ScNbO4 [C2/m] by SevenNet-l3i5 (machine-learned potential) -> formation enthalpy -3.01 eV atom⁻¹
Zn2ZrSi [#123] by AM05 -> formation enthalpy -0.46 eV atom⁻¹
Ga2Ir4Cu3 [#164] by MACE-MPA-0 (machine-learned potential) -> formation enthalpy -0.10 eV atom⁻¹
GaInPSb [#156] by WC -> formation enthalpy -0.15 eV atom⁻¹
PdTiGe [#187] by DFT-PBEsol -> formation enthalpy -0.71 eV atom⁻¹
Ru2Pt3Ag [P4/mmm] by DFT-PBEsol -> formation enthalpy 0.05 eV atom⁻¹
InGa2Al3As4BiSb [#8] by hybrid DFT (HSE06) -> formation enthalpy -0.34 eV atom⁻¹
Ga2AuTi [#123] by BLYP -> formation enthalpy -0.29 eV atom⁻¹
In2GaAlP4 [Pmm2] by DFT (r2SCAN) -> formation enthalpy -0.48 eV atom⁻¹
ordered SnS1.5Se0.5 [#6] by rVV10 -> formation enthalpy -0.44 eV atom⁻¹
ZnCoRuHf [#216] by DFT-PBEsol -> formation enthalpy -0.29 eV atom⁻¹
InNaS [#63] by hybrid DFT (HSE06) -> formation enthalpy -0.84 eV atom⁻¹
CdMg2O3 [#15] by DFT-PBEsol -> formation enthalpy -2.14 eV atom⁻¹
Ti2Cr3Mo [R-3m] by DFT (LDA) -> formation enthalpy -0.05 eV atom⁻¹
SrNiLiGa [R3m] by hybrid DFT (HSE06) -> formation enthalpy -0.25 eV atom⁻¹
InZrMg2 [#123] by hybrid DFT (HSE06) -> formation enthalpy -0.05 eV atom⁻¹
GaSb3As4 [#164] by DFT-PBEsol -> formation enthalpy 0.08 eV atom⁻¹
Al2Mo3Nb2Ta [#5] by rVV10 (remark: doubtful: it includes the strain energy of another functional's geometry) -> formation enthalpy -0.19 eV atom⁻¹
Sc3Rh2 [P-3m1] by hybrid DFT (HSE06) (remark: doubtful: it includes the strain energy of another functional's geometry) -> formation enthalpy -0.94 eV atom⁻¹
La3GaO [Pm-3m] by mBEEF (remark: doubtful: it includes the strain energy of another functional's geometry) -> formation enthalpy -1.49 eV atom⁻¹
InNbTi2 [#123] by hybrid DFT (HSE06) (remark: doubtful: it includes the strain energy of another functional's geometry) -> formation enthalpy -0.18 eV atom⁻¹
ZnNi4La2Ge3 [#115] by DFT (r2SCAN) -> formation enthalpy -0.64 eV atom⁻¹
ZnPtHfMg [#216] by optB86b-vdW -> formation enthalpy -0.65 eV atom⁻¹
InB2P3 [#156] by r2SCAN+D3(BJ) (remark: doubtful: it includes the strain energy of another functional's geometry) -> formation enthalpy -0.10 eV atom⁻¹
tetragonal WBaO4, I41/a before relaxation by DFT-PBEsol -> formation enthalpy -2.70 eV atom⁻¹ [experiment: formation enthalpy = -402 kcal/mol (298 K)]
PdCu2Al3 [P4/mmm] by OFR2 -> formation enthalpy -0.42 eV atom⁻¹
Sc6NiPd2Zn3 [Cmmm] by DFT (r2SCAN) -> formation enthalpy -0.60 eV atom⁻¹
Mo4B2SnGe [P-6m2] by PET-MAD-S 1.6 (machine-learned potential) -> formation enthalpy -0.22 eV atom⁻¹
Pt2TiS2Se4 [#12] by DFT (LDA) -> formation enthalpy -0.71 eV atom⁻¹
Cd2GeSiAs4 [I-4] by SOGGA -> formation enthalpy -0.04 eV atom⁻¹
HfS [#216] by hybrid DFT (HSE06) (remark: doubtful: it includes the strain energy of another functional's geometry) -> formation enthalpy -0.79 eV atom⁻¹
Ag3Ba2P [#25] by DFT (LDA) (remark: doubtful: it includes the strain energy of another functional's geometry) -> formation enthalpy -0.43 eV atom⁻¹